First-principles data

At the r²SCAN level, TiPdGe (Pnma, no. 62) ((100) in-plane biaxial strain of -0.5%) shows a largest Ge–ligand distance in the first coordination shell of 2.795 Å and a strain along the (100) plane normal of 0.511 %.
At the r²SCAN level, VTiTaGe₃ (Imm2, no. 44) shows a largest Ge–ligand distance in the first coordination shell of 2.624 Å.
According to r²SCAN, Mg2Ge (Pnma) (+1.6% biaxial strain in the (001) plane) has a largest Ge–ligand distance in the first coordination shell of 3.126 Å and a strain along the (001) plane normal of -0.682 %.
At the r²SCAN level, C54 TiGe2 (Fddd) (+0.5% biaxial strain in the (010) plane) shows a largest Ge–ligand distance in the first coordination shell of 2.923 Å and a strain along the (010) plane normal of -0.140 %.